Simulation summary

Crystal  Space group  Case  Method  Remark  Result
Ca4CoNi3Ga8  Cm  on the lattice of Ba4CoNi3Ga8  LDA  -  density of electronic states g(E) within roughly 0.4 eV on either side of the Fermi level 0.627 states/eV per atom
Fe3Ir2PdNi6  Pmm2  -2.4% biaxial strain in the (001) plane  HSE06  -  density of electronic states g(E) within roughly 0.4 eV on either side of the Fermi level 0.266 states/eV per atom; DOS spin polarization near EF 8.21 %; largest on-site spin moment 3.547 μB
Sb9Se4S2  P-1  -  PBEsol  -  density of electronic states g(E) within roughly 0.4 eV on either side of the Fermi level 0.366 states/eV per atom
Ru6Co4CuNi  P3m1  -  r2SCAN+rVV10  -  density of electronic states g(E) within roughly 0.4 eV on either side of the Fermi level 0.822 states/eV per atom; DOS spin polarization near EF -29.52 %; largest on-site spin moment 2.022 μB
Y7Ni2TeSe  Imm2  -1% uniaxial strain along [001]  HSE06  doubtful: the average over energy may be far from the value at the Fermi level itself, and can even change the other way  density of electronic states g(E) within roughly 0.4 eV on either side of the Fermi level 0.642 states/eV per atom
Ta3Nb4C2N5  R3m  -  LDA  -  density of electronic states g(E) within roughly 0.4 eV on either side of the Fermi level 0.386 states/eV per atom
NbWZr2S8  P3m1  at 1.5 GPa  HSE06+D3(BJ)  -  density of electronic states g(E) within roughly 0.4 eV on either side of the Fermi level 0.220 states/eV per atom
Sn7Se6Te  C2/m  on the lattice of Ge7Se6Te  r²SCAN  -  density of electronic states g(E) within roughly 0.4 eV on either side of the Fermi level 0.123 states/eV per atom
Sc8ZrN6  R-3  -  LDA  -  density of electronic states g(E) within roughly 0.4 eV on either side of the Fermi level 0.385 states/eV per atom
Ti2Nb4Ni9  P-1  -  r²SCAN  -  density of electronic states g(E) within roughly 0.4 eV on either side of the Fermi level 0.907 states/eV per atom; relative energy E_rel (reference: Cm ordering) 0.437 meV per atom
SnZn2SeS2  C2/m  on the lattice of SnNi2SeS2  r2SCAN-L  -  density of electronic states g(E) within roughly 0.4 eV on either side of the Fermi level 0.147 states/eV per atom
SrCaAgMg  Pm  -  PBEsol  -  density of electronic states g(E) within roughly 0.4 eV on either side of the Fermi level 0.756 states/eV per atom
yttrium diboride  P6/mmm  on the lattice of NpB2  AM05  -  density of electronic states g(E) within roughly 0.4 eV on either side of the Fermi level 0.487 states/eV per atom
NbMn8Ru3  P3m1  -  PBEsol  -  density of electronic states g(E) within roughly 0.4 eV on either side of the Fermi level 1.140 states/eV per atom
Hf3Sc3Ru4Ir2  P4/mmm  -  PBEsol  -  density of electronic states g(E) within roughly 0.4 eV on either side of the Fermi level 0.291 states/eV per atom; shear modulus (VRH average) 90.04 GPa; isotropic Young's modulus in the Voigt–Reuss–Hill (VRH) scheme 234.2 GPa; C11 315.7 GPa; C12 146.2 GPa; C13 121.7 GPa
CoRh3Bi4P4  P1  -1% biaxial strain in the (100) plane  r²SCAN  doubtful: the average over energy may be far from the value at the Fermi level itself, and can even change the other way  density of electronic states g(E) within roughly 0.4 eV on either side of the Fermi level 0.203 states/eV per atom
Mg8Ag6AlSn  I4/mmm  -  HISS  -  density of electronic states g(E) within roughly 0.4 eV on either side of the Fermi level 0.261 states/eV per atom
YHf3N4  P6_3/mmc  -  optB88-vdW  -  density of electronic states g(E) within roughly 0.4 eV on either side of the Fermi level 0.288 states/eV per atom
Ag8Al2P  C2/m  -  r²SCAN  -  density of electronic states g(E) within roughly 0.4 eV on either side of the Fermi level 0.297 states/eV per atom
Ba5V5O14  P-3m1  +0.5% biaxial strain in the (0001) plane  r²SCAN  -  density of electronic states g(E) within roughly 0.4 eV on either side of the Fermi level 0.267 states/eV per atom; DOS spin polarization near EF 96.63 %; largest on-site spin moment 2.021 μB
In4Ga2N3As3  P3m1  +2.25% biaxial strain in the (0001) plane, other dimensions held  r²SCAN  -  density of electronic states g(E) within roughly 0.4 eV on either side of the Fermi level 0.117 states/eV per atom; strain-induced change in total energy 10.88 meV per atom; mean in-plane normal stress in the tension-positive convention 3.780 GPa
TiMoCo8Al2  P3m1  -  PBEsol  -  density of electronic states g(E) within roughly 0.4 eV on either side of the Fermi level 1.302 states/eV per atom; DOS spin polarization near EF -8.01 %; shear modulus (VRH average) 88.54 GPa; isotropic Young's modulus in the Voigt–Reuss–Hill (VRH) scheme 235.1 GPa; C11 386.3 GPa; C12 166.3 GPa
CeAs5  P21/m  on the lattice of CeP5  PBEsol  -  density of electronic states g(E) within roughly 0.4 eV on either side of the Fermi level 1.009 states/eV per atom
niobium monoselenide  Cmcm  -  SCAN  -  density of electronic states g(E) within roughly 0.4 eV on either side of the Fermi level 0.676 states/eV per atom